Compound  Space group  Case  Functional  WF [eV]  experiment
Zr3Ge (zirconium germanide)  P4_2/n, tetragonal  (001)-oriented surface  DFT (r2SCAN)  3.79  -
Gd2Sb (gadolinium antimonide)  I4/mmm, tetragonal  (001)-oriented surface  r2SCAN+rVV10  2.62  -
cubic BaNbO3(110) slab  -  -  r2SCAN+rVV10  3.06  -
Ti6PtSb (titanium platinum antimonide)  Pm-3, cubic  (312)-oriented surface  DFT-PBEsol  3.63  -
Fe5Pt  Cmmm  (131) surface  DFT (r2SCAN)  4.83  -
Nb3AlC (niobium aluminum carbide)  Cmcm, orthorhombic  (130)-oriented surface  DFT (r2SCAN)  4.41  -
Hf3Se (hafnium selenide)  Cmcm, orthorhombic  (130)-oriented surface  r2SCAN+rVV10  3.92  -
Zr2BeSi (zirconium beryllium silicide)  P2_1/m, monoclinic  (10-1)-oriented surface  DFT (r2SCAN)  3.06  -
SrZn intermetallic  Pnma, orthorhombic  (102)-oriented surface  DFT (r2SCAN)  2.76  -
SrMg6In2 intermetallic  P4/mmm, tetragonal  (113)-oriented surface  DFT (r2SCAN)  3.64  -
Hf2SiAsTe2(001) slab  P-4m2, tetragonal  -  r2SCAN+D4  4.44  -
ScZr2Ni intermetallic  Cmcm, orthorhombic  (130)-oriented surface, non-spin-polarized  DFT (r2SCAN)  3.61  -
Dy3Co3Cu intermetallic  Cmcm, orthorhombic  (001)-oriented surface  DFT (r2SCAN)  3.56  -
HfPt8 intermetallic  I4/mmm, tetragonal  (211)-oriented surface  DFT (r2SCAN)  5.02  -
RhCu2 intermetallic  P-3m1, trigonal  (01-12)-oriented surface  DFT (r2SCAN)  4.72  -
Lu5Si3N  P63/mcm  (11-22) surface  DFT (r2SCAN)  3.46  -
LaSnO (lanthanum tin oxide)  P4/nmm, tetragonal  (100)-oriented surface  DFT-PBEsol  2.72  -
PuSb3 (plutonium antimonide)  C2/m, monoclinic  (100)-oriented surface  DFT (r2SCAN)  4.10  -
perovskite-type LuRh3B(310) slab  -  -  DFT (r2SCAN)  4.28  -
PbLa3I3 (lead lanthanum iodide)  I4_132, cubic  (100)-oriented surface  DFT (r2SCAN)  2.99  -
TiTaN (titanium tantalum nitride)  P2/m, monoclinic  (102)-oriented surface  DFT (r2SCAN)  4.12  -
Pd4Ge (palladium germanide)  P-1, triclinic  (113)-oriented surface  RPBE  4.70  -
CaCu4P2 (calcium copper phosphide)  P4_2/mnm, tetragonal  (111)-oriented surface  DFT (r2SCAN)  3.51  -
α-Ti(10-10) slab  P6_3/mmc, hexagonal  -  DFT (r2SCAN)  3.87  Ti (P63/mmc): work function = 4.14 eV (contact potential)
UPd2Si2 (uranium palladium silicide)  I4/mmm, tetragonal  (103)-oriented surface  DFT (r2SCAN)  3.99  -
LaNi2Ga3 intermetallic  P6/mmm, hexagonal  (11-20)-oriented surface, non-spin-polarized  DFT (r2SCAN)  3.95  -
Tm5MgIn3 intermetallic  P6_3/mcm, hexagonal  (0001)-oriented surface  DFT (r2SCAN)  3.05  -
LiMgAg3  P21/m  (010) surface  DFT (r2SCAN)  4.02  -
Hg2InBr  Cmcm  (170) surface  r2SCAN+rVV10  4.27  -
Hf8C3N2(110) slab  C2/m, monoclinic  -  DFT (r2SCAN)  3.39  -
In2BiSe (indium bismuth selenide)  P4/mmm, tetragonal  (110)-oriented surface  r2SCAN+rVV10  4.34  -
Hf2InN (hafnium indium nitride)  P6_3/mmc, hexagonal  (10-10)-oriented surface  DFT (r2SCAN)  3.71  -